DFT results

DFT (r2SCAN) gives a neutral V_Ca center in orthorhombic Ca₂Ag₄Al₅ [#69] (33-atom cell, from the pure elements) an E_form of 2.85 eV. MS0 predicts that a neutral Liᵢ center in monoclinic MgCd₂SeTe₂ [#5] (24-atom cell, from the pure elements) (remark: doubtful: it includes the strain energy of another functional's geometry) has an E_form of 0.17 eV. hybrid DFT (HSE06) gives a neutral V_Al center in monoclinic NaAlSe₂ [#12] (32-atom cell, from the pure elements) an E_form of 5.12 eV. DFT (PBEsol) gives a neutral Mo_Te center (next to 1 Mo and 2 W) in a sheet of W₂MoS₄Te₂ (27-atom cell, from the pure elements) an E_form of 4.21 eV. DFT-LDA predicts that a neutral V_P center (site 1 of 6) in monoclinic GaB₂P₃ [#8] (24-atom cell, from the pure elements) (remark: doubtful: it includes the strain energy of another functional's geometry) has an E_form of 4.21 eV. PET-OMat-S (machine-learned potential) predicts that a neutral V_In center in hexagonal Y₆PdIn₂ [#189] (27-atom cell, from the pure elements) has an E_form of 2.28 eV. PET-MAD-S 1.6 (machine-learned potential) predicts that a neutral Cᵢ center in tetragonal Pd₃Al [#140] (32-atom cell, Al-rich) has an E_form of 1.44 eV. hybrid DFT (HSE06) gives a neutral Nb-on-W antisite (next to 1 Mo, 4 Nb, 3 Ta and 6 W) in TaNb3W3Mo [R3m] (32-atom cell, from the pure elements) (remark: doubtful: it includes the strain energy of another functional's geometry) an E_form of 0.09 eV. DFT (PBEsol) predicts that a neutral V_Pt center (next to 3 Pt) in orthorhombic Ba₂Pt₃Ga [#25] (24-atom cell, from the pure elements) has an E_form of 0.88 eV. hybrid DFT (HSE06) predicts that a neutral Inᵢ center in tetragonal In₃PAsSb [#115] (24-atom cell, from the pure elements) (remark: doubtful: it includes the strain energy of another functional's geometry) has an E_form of 2.40 eV. DFT (PBEsol) predicts that a neutral V_Zn center (site 4 of 4) in monoclinic HgZn₂Te₃ [#6] (24-atom cell, from the pure elements) has an E_form of 1.94 eV. DFT (PBEsol) gives a neutral V_Cl center (2-fold site) in a sheet of AgAuCl₄ (36-atom cell, from the pure elements) an E_form of 1.58 eV. DFT (PBEsol) gives a neutral V_F center in tetragonal Fr₅HF₄ [#87] (30-atom cell, from the pure elements) an E_form of 5.67 eV. r2SCAN+rVV10 gives a neutral V_Ni center in rhombohedral Sc₂IrNi₃ [#166] (24-atom cell, from the pure elements) an E_form of 2.12 eV. DFT (PBEsol) predicts that a neutral Ga_Sc center in cubic ScHfCuGa [#216] (32-atom cell, from the pure elements) has an E_form of 0.73 eV. rev-vdW-DF2 gives a neutral V_Br center (site 2 of 4) in a sheet of Nb₃Br₈ (33-atom cell, Br-rich) (remark: doubtful: it includes the strain energy of another functional's geometry) an E_form of 3.79 eV.